* gas-phase electron–SnH$_2$ collision process yielding the SnH⁺ fragment ion, a neutral H atom and 2 free electrons: ωB97M-V//ωB97X-D3(BJ) (remark: not checked against measurements) thermochemical onset at 0 K 9.85 eV
* the gas-phase reaction AuCl(CNMe) → AuCl + CNMe, CNMe: methyl isocyanide: ωB97M(2)//PBE0-D3(BJ) (remark: this method missed its lab check) BDE at 298 K 266.7 kJ/mol
* Pb-doped Si (Fd-3m, 7.7×10²⁰ cm⁻³, 1.56 at.% substitutional Pb), periodic array of neutral dopants, at the undoped r2SCAN lattice, no spin-orbit coupling: r²SCAN (remark: not checked against measurements) number of itinerant carriers in the host bands per dopant 0.00
* neutral In atom interacting with a neutral Sb atom in vacuum, lowest electronic state found, head-on collision, by centre-of-mass energy: scalar-relativistic LDA (remark: not checked against measurements) minimum interatomic separation R$_{min}$ in a collision at 1000 eV 0.726 Å, minimum interatomic separation R$_{min}$ in a collision at 3000 eV 0.525 Å
* wurtzite GaN (P63mc), interstitial Ti, charge +3, spin 1/2, about Cs symmetry, nucleus: Ga with 4 N at 1.84 to 2.04 Å and 1 Ti at 2.51 Å, 2.51 Å from the atom with the most spin, mean of 2 alike: HSE (remark: the isotropic part lacks core polarization) gallium-69 hyperfine parameter along the principal axis of weakest coupling -11.5 MHz, ⁶⁹Ga A-tensor eigenvalue of intermediate magnitude -14.9 MHz, ⁶⁹Ga principal hyperfine coupling constant (largest in magnitude) -16.4 MHz
* alpha-quartz SiO$_2$, oxygen vacancy (VO), net spin 0 μB at charge 0 and 1 μB at charge -1: DD-r2SCAN (remark: the same atoms are lower as another defect; from an extrapolated curve; such values missed their lab check) energy released on relaxing charge state -1 from the equilibrium geometry of charge state 0 to its own 1.98 eV, S$_{HR}$ in charge state -1, from the geometry of charge state 0 60
* VSi$_2$ (P6$_2$22), silicon interstitial (Si$_{\mathrm{i}}$): PBEsol + transition-state theory with r2SCAN vibrations (remark: the same calculation in r2SCAN missed its lab check on diffusion in compounds) lg D of the defect itself, ⊥ c, 300 °C, D in cm² s⁻¹ -8.6
* β-Si$_3$N$_4$, germanium replacing nitrogen (GeN), charge +3, on the N site with 3 Si at 1.73 to 1.74 Å, atom: Ge with 6 N at 2.31 to 2.96 Å and 5 Si at 2.81 to 2.97 Å, part of the defect: r2SCAN ΔSCF (remark: such values missed their lab check) Ge 2p binding energy minus that of germanium substituting for silicon in charge state 0 1.68 eV, Ge 2p BE shift due to initial-state effects, relative to the Ge-on-Si defect at q = 0 2.12 eV, Ge 2p XPS shift due to final-state effects (referenced to germanium substituting for silicon in the 0 charge state) -0.44 eV